Calculated properties

Crystal & Symmetry & System & Method & Result \\
\hline
YTi2N3 & I4/mmm & - & RPA@r²SCAN & formation energy -1.61 eV per atom \\
Pb3MgS4 & Cmmm & - & AM05 & computed smallest direct gap 0.324 eV \\
InCl3 (indium trichloride) & - & two-dimensional crystal, on the lattice of InBr3 & hybrid DFT (HSE06) & computed band gap 4.82 eV \\
PdAl2 & Fm-3m & -0.5% biaxial strain in the (110) plane & MEAM (force field) & energy relative to the unstrained cell 0.283 meV/atom; mean in-plane stress, positive in tension -0.592 GPa \\